Computed values

At the mBEEF level, a (0 1 0) slab of YAlN2 in No. 33 (10.5 Å film) shows an EA of 1.76 eV.
At the LDA level, a (0 0 1) slab of SnZnO2 in No. 2 (4.4 Å film) shows an EA of 3.48 eV.
According to r²SCAN, a sheet of Pt3TeS2Se3 in Cm (3 layers) (remark: doubtful) has an EA of 4.31 eV.
According to HSE12s, a (11-20) slab of KBiSSe in No. 160 (10.4 Å film) has an EA of 2.95 eV.